bare TiN(100) slab, inhibitor layer of (dimethylamino)dimethyl(3,3,3-trifluoropropyl)silane (bound by SiMe2(C2H4CF3)(NMe2) → SiC7H15NF3* + ½ H2), supercell area of 1.78 nm² by RPBE//r²SCAN+rVV10 (remark: r2SCAN+rVV10 missed its lab check on layers' densities and losses; this layer may not form) => saturation coverage (until sites run out or further molecules gain over 0.5 eV less than the first) 1.7 molecules per nm²
clean (110) facet of W, reaction WF6 → WF5* + F* at a full inhibitor layer of butanethiol (bound by BuSH → C4H9S* + ½ H2; 6.1 per nm²), 1.48 nm² surface unit cell, gas-phase pressure of 10 Pa by transition-state theory on r²SCAN+rVV10 (remark: not checked against measurements; from a constrained structure, not a true saddle; its electronic state is in doubt; the inhibitors move aside, over an unknown barrier; the top may be a constrained point on the way into the layer; with estimated vibrations) => log10 of the reaction probability per collision (400 °C) -18.4
clean (0001) facet of Ru, reaction [C4H9S]* + Si(OH)(OtBu)3 → OH* + [C4H9S]Si(OtBu)3 (Si(OH)(OtBu)3 = tris(tert-butoxy)(hydroxy)silane) at a full inhibitor layer of butanethiol (bound by BuSH → C4H9S* + ½ H2; 5.7 per nm²), less one molecule per cell,, 1.57 nm² surface unit cell, gas-phase pressure of 10 Pa by transition-state theory on r²SCAN+rVV10 (remark: not checked against measurements; a surface atom is drawn up, over an unknown barrier; an inhibitor lifts off the surface, over an unknown barrier; from a constrained structure, not a true saddle; with estimated vibrations) => log10 of the prefactor of the reaction from the adsorbed state in s⁻¹ (250 °C) 13.5, log10 of the rate constant of the reaction from the adsorbed state in s⁻¹ (250 °C) -56.4
Si(100)-(2×1):Cl with one Cl per dimer atom, (cyclopentadienyl)tris(dimethylamido)hafnium adsorbed, 1.18 nm² surface unit cell, gas-phase pressure of 10 Pa by transition-state theory on optB88-vdW//r²SCAN+rVV10 (remark: not checked against measurements; an electron probably moves on adsorption) => log10 of the equilibrium fractional coverage by the intact molecule, ignoring reactions (250 °C) -7.9
a-Al2O3/O-Mo(PhEt)(PhEt·H)* with 7.2 OH nm⁻², formed via O-H* + Mo(PhEt)2 → O-Mo(PhEt)(PhEt·H)*, H2 adsorbed, supercell area of 2.22 nm² by rev-vdW-DF2//r²SCAN+rVV10 (remark: not checked against measurements; one patch of a glass that a learned potential made; the slab has a lower form) => molecular adsorption energy (negative if bound) -0.06 eV
clean (111) facet of Cu, reaction [C6H6N]* + Ru(EtCp)(dmpd) → dmpd* + [C6H6N]Ru(EtCp) (Ru(EtCp)(dmpd) = (2,4-dimethylpentadienyl)(ethylcyclopentadienyl)ruthenium) at a full inhibitor layer of aniline (bound by aniline → C6H6N* + ½ H2; 5.4 per nm²), less one molecule per cell,, supercell area of 1.48 nm² by rev-vdW-DF2//r²SCAN+rVV10 (remark: not checked against measurements; a surface atom is drawn up, over an unknown barrier) => reaction energy (from the separated reactants to the separated products) 4.00 eV
amorphous HfO2 with 6.7 OH·nm⁻² following the surface reaction O-H* + Ru(cymene)(chd) → O-Ru(cymene)(chd·H)*, reaction Ru(cymene)(chd·H)* + H2 → RuH(cymene)* + chd·H2, 1.19 nm² surface unit cell, gas-phase pressure of 10 Pa by transition-state theory on HSE06-D3(BJ)//r²SCAN+rVV10 (remark: not checked against measurements; a lower path may exist; an unconfirmed saddle; one patch of a glass that a learned potential made; with estimated vibrations) => Arrhenius activation energy of the reaction from the adsorbed state (250 °C) 1.28 eV, log10 of the rate constant of the reaction from the adsorbed state in s⁻¹ (250 °C) 0.2, log10 of the reverse rate constant in s⁻¹ (250 °C) 12.8, log10 of the reaction probability per collision (250 °C) -12.7
methylated a-SiO2 (SiOCH model) with 2.8 Si-CH3 and 1.4 OH per nm², reaction OH* + PhPO3H2 → C6H6O3P* + H2O (PhPO3H2 = phenylphosphonic acid), supercell area of 1.45 nm² by HSE06-D3(BJ)//r²SCAN+rVV10 (remark: r2SCAN+rVV10 missed its lab check on barriers; a higher saddle may lie on the way; one patch of a glass that a learned potential made; the slab may have a lower form) => activation barrier (from the adsorbed state) 1.07 eV, transition-state energy (relative to the separated reactants) -0.48 eV
clean (110) facet of Mo, reaction [C6H12BO2]* + MoO2Cl2 → Cl* + [C6H12BO2]MoO2Cl* at a full inhibitor layer of pinacolborane (bound by HBpin → BC6H12O2* + ½ H2; 2.6 per nm²), 1.54 nm² surface unit cell, gas-phase pressure of 10 Pa by transition-state theory on optB88-vdW//r²SCAN+rVV10 (remark: not checked against measurements; from a constrained structure, not a true saddle; its electronic state is in doubt; the adsorbed precursor is ionized, so this holds only at about one per cell; the top may be a constrained point on the way into the layer; with estimated vibrations) => log10 of the net rate per site in s⁻¹, ignoring competing reactions (250 °C) -4.2, log10 of the net rate per site in s⁻¹, ignoring competing reactions (400 °C) -3.4, log10 of the net rate per site in s⁻¹, ignoring competing reactions (550 °C) -2.8
amorphous Si3N4 with surface densities of 4.3 NH2 and 4.3 NH per nm², H2O adsorbed on a full inhibitor layer of 1,2,4-triazole (bound by triazole + NH2* → C2H2N3* + NH3; 3.4 per nm²), supercell area of 1.16 nm² by rev-vdW-DF2//r²SCAN+rVV10 (remark: r2SCAN+rVV10 missed its lab check on layers' densities and losses; one patch of a glass that a learned potential made; the slab has a lower form) => molecular adsorption energy (negative if bound) -0.71 eV
Si0.5Ge0.5(100), with OH on each dimer's Si and H on its Ge, on alternate sides of the row, Mo(CO)6 adsorbed, 1.22 nm² cell by transition-state theory on optB88-vdW//r²SCAN+rVV10 (remark: not checked against measurements; one random arrangement of the alloy) => Arrhenius activation energy of molecular desorption (250 °C) 0.59 eV, log10 of the rate constant of molecular desorption in s⁻¹ (150 °C) 9.9, log10 of the rate constant of molecular desorption in s⁻¹ (250 °C) 11.3, log10 of the rate constant of molecular desorption in s⁻¹ (350 °C) 12.2, log10 of the rate constant of molecular desorption in s⁻¹ (450 °C) 12.8
model native oxide of Mo: a-MoO3, 4.1 OH nm⁻², bis(ethylcyclopentadienyl)ruthenium adsorbed on a full inhibitor layer of 3-hexyne (bound by hexyne + H* → C6H11*; 2.7 per nm²), less one molecule per cell,, supercell area of 1.46 nm² by transition-state theory on r²SCAN+rVV10 (remark: not checked against measurements; one patch of a glass that a learned potential made; with estimated vibrations) => Arrhenius activation energy of molecular desorption (250 °C) 0.69 eV, log10 of the prefactor of molecular desorption in s⁻¹ (250 °C) 18.2, log10 of the rate constant of molecular desorption in s⁻¹ (150 °C) 10.0, log10 of the rate constant of molecular desorption in s⁻¹ (250 °C) 11.6, log10 of the rate constant of molecular desorption in s⁻¹ (350 °C) 12.7